Simulation summary

Formula, Case, Theory, Remark, "Energy change on passivation, atoms exchanged with H₂ molecules, Fermi level at midgap of amorphous InGaZnO₄ (negative if exothermic) [eV]"
O vacancy with added H near the amorphous SiO₂/amorphous InGaZnO₄ interface, "depth in a-InGaZnO₄ = 6.4 Å, relative to interface 1", r²SCAN, one site in one model; a nearby site is lower; a lower state of another sort isn't counted; a lower structure may be missing; the passivant doesn't stay bonded at the defect; includes a wider rearrangement of the stack; an unsure charge correction; not checked against measurements, -2.27